{"formula": "amorphous Y2O3 on an amorphous SiO2 substrate", "case": "Y atom (bonded to 6 O at 2.14 to 2.45 Å; 3.6 Å into the amorphous Y2O3 from the interface) in a stack", "xc": "PBEsol ΔSCF on HSE06 geometries", "remark": "atoms' shifts narrowly missed their lab check; one small model of the interface", "core-level Y 3d binding-energy shift (relative to the mean line inside the amorphous Y2O3) [eV]": 0.23, "initial-state part of the Y 3d shift (relative to the mean line inside the amorphous Y2O3) [eV]": 0.22, "final-state (screening) part of the Y 3d shift (relative to the mean line inside the amorphous Y2O3) [eV]": 0.01}
{"formula": "bixbyite Y2O3", "case": "H_i-H_i complex, charge 0, atom: Y with 6 O at 2.18 to 2.64 Å, 3.6 Å from the defect", "xc": "PBEsol ΔSCF on r2SCAN geometries", "remark": "such values missed their lab check, which had only other elements", "core-level Y 3d binding-energy shift (relative to the same site in the perfect crystal) [eV]": 0.35, "core-level Y 3d binding-energy shift (relative to the mean over Y's sites in the perfect crystal) [eV]": 0.32}